When a (11-20)-oriented surface of LiSrP (lithium strontium phosphide) in P63/mmc (6.5 Å thick layer) is calculated with GW (G₀W₀@r2SCAN), the calculated VBM–CBM gap is 1.8 eV.
We ran hybrid DFT (HSE06) on a (010)-oriented surface of VRuO3 (vanadium ruthenium oxide) in P-1 (8.5 Å thick layer) (remark: doubtful: the run may have ended in a false, metastable or unconverged electronic or spin state) and found that its calculated VBM–CBM gap is 1.0 eV.
When BaSr5S3I6 in Cm is calculated with rVV10, the calculated VBM–CBM gap is 2.7 eV.
We ran hybrid DFT (HSE06) on a (001) film of TiPt4 intermetallic (with a thickness of about 14 Å, orientation given in the ordered crystal's own axes) and found that its calculated VBM–CBM gap is 0.0 eV.
We ran HISS on Pd3Au2AgSn6 intermetallic in C2/m and found that its calculated VBM–CBM gap is 0.0 eV.
We ran optB88-vdW on a (001)-oriented surface of Ca3RhCu intermetallic in Pmmn (6.5 Å thick layer) and found that its calculated VBM–CBM gap is 0.0 eV.
When Mo4Se7S in R3m is calculated with HSEsol, the calculated VBM–CBM gap is 1.4 eV.
When a (110)-oriented surface of Cs2TiF6 (cesium titanium fluoride) in Fm-3m (6.4 Å thick layer) is calculated with DFT (r2SCAN), the calculated VBM–CBM gap is 5.6 eV.
We ran hybrid DFT (HSE06) on Heusler ErPd2In and found that its calculated VBM–CBM gap is 0.0 eV.
We ran hybrid DFT (HSE06) on Zr3ZnN (zirconium zinc nitride) in Cmcm and found that its calculated VBM–CBM gap is 0.0 eV.
When a (110) film of Sr2CaMg3 intermetallic (around 9 Å in thickness, indices relative to the ordered structure's axes, outermost Ca exchanged for Na) is calculated with HISS+SOC, the calculated VBM–CBM gap is 0.0 eV.
When a (010) film of Au4CuGa intermetallic (t_film ≈ 11 Å, surface ∥ parent {001}_tet) is calculated with hybrid DFT (HSE06), the calculated VBM–CBM gap is 0.0 eV.
We ran hybrid DFT (HSE06) on the (10-10) surface of Ti2FeAl3 in P63/mmc (4.4 Å film) and found that its calculated VBM–CBM gap is 0.0 eV.
When a (10-10)-oriented surface of TiNi3Zn2 intermetallic in P-3m1 (3.5 Å thick layer) is calculated with HISS, the calculated VBM–CBM gap is 0.0 eV.
When a (10-10)-oriented surface of NbMo6 intermetallic in R-3 (3.4 Å thick layer) is calculated with DFT (PBEsol), the calculated VBM–CBM gap is 0.0 eV.
We ran r2SCAN+SOC on a (10-10)-oriented surface of Sc3AsS2 in P-3m1 (12.9 Å thick layer) and found that its calculated VBM–CBM gap is 0.0 eV.
We ran DFT (r2SCAN) on SnGeSi6 in P-42m and found that its calculated VBM–CBM gap is 0.3 eV.
We ran r2SCANh on Ba2SrBi2 intermetallic in P-3m1 and found that its calculated VBM–CBM gap is 0.8 eV.
When a (11-20) film of MgIr2Zn6 intermetallic (approximately 7 Å in thickness, {10-10}-oriented with respect to the parent hexagonal axes) is calculated with HISS+SOC, the calculated VBM–CBM gap is 0.0 eV.
We ran hybrid DFT (HSE06) on a (10-10)-oriented surface of CaMgCu intermetallic in P-62m (19.5 Å thick layer) and found that its calculated VBM–CBM gap is 0.0 eV.
We ran hybrid DFT (HSE06) on HfPd4Al3 intermetallic in R-3m and found that its calculated VBM–CBM gap is 0.0 eV.
When a (010)-oriented surface of TaNbO5 (tantalum niobium oxide) in P21/m (9.6 Å thick layer) is calculated with DFT (r2SCAN), the calculated VBM–CBM gap is 2.5 eV.
We ran HSE06+D3(BJ) on HfSnSSe3 in Pm (remark: doubtful) and found that its calculated VBM–CBM gap is 0.3 eV.
When CsC2N5 in C2/c is calculated with optB88-vdW, the calculated VBM–CBM gap is 4.4 eV.
When a (001) film of MgAs2 (magnesium arsenide) (~8 Å thick, outermost As replaced by Bi) is calculated with hybrid DFT (HSE06), the calculated VBM–CBM gap is 1.5 eV.
When the (110) surface of SrCa2Au in P4mm (5.3 Å film) is calculated with hybrid DFT (HSE06), the calculated VBM–CBM gap is 0.0 eV.
We ran PBEsol+D3(BJ) on Ba2CaLaTe4 (barium calcium lanthanum telluride) in P2/m and found that its calculated VBM–CBM gap is 0.0 eV.
We ran mBEEF on Mg2Hf2Pt4SbAs3 in C2 and found that its calculated VBM–CBM gap is 0.0 eV.
When a (100)-oriented surface of RbBaBr3 (rubidium barium bromide) in Pmmn (9.8 Å thick layer) is calculated with hybrid DFT (HSE06), the calculated VBM–CBM gap is 4.9 eV.
We ran DFT (r2SCAN) on Rh8Cu in I4/mmm and found that its calculated VBM–CBM gap is 0.0 eV.
We ran DFT-LDA on the (11-20) surface of SrNiH6 in R-3m (11.6 Å film) and found that its calculated VBM–CBM gap is 1.7 eV.
When a (10-10)-oriented surface of CrRh2 intermetallic in P-62m (18.4 Å thick layer) is calculated with DFT (r2SCAN) (remark: doubtful), the calculated VBM–CBM gap is 0.0 eV.